Computed values

- BiGaO₃ in R-3, (11-20) face, film 10.3 angstroms in thickness: DFT (LDA) theoretical Eg (direct) 2.796 eV
- orthorhombic LaYO₃, (100) face, film 6.0 angstroms in thickness: DFT-HSE06 theoretical Eg (direct) 4.196 eV
- BaTiF6, (11-20) film, about 7 Å thick: DFT-HSE06 theoretical Eg (direct) 7.020 eV
- Li5NBr2 in Immm, (010) surface, 14.9 Å film: DFT-PBEsol theoretical Eg (direct) 1.503 eV
- Sr2ScBiO6 in R-3: DFT-HSE06 theoretical Eg (direct) 3.967 eV
- Na₂PdCl₆ in R-3, isolated sheet, 1L: HSE06+D3 theoretical Eg (direct) 3.225 eV
- In5P2As2Sb in Cm, (010) surface, 4.3 Å film: DFT-HSE06 theoretical Eg (direct) 2.336 eV
- Rb₂TeSe₂ in Cmc2₁, (110) face, film 6.3 angstroms in thickness: N12-SX theoretical Eg (direct) 2.423 eV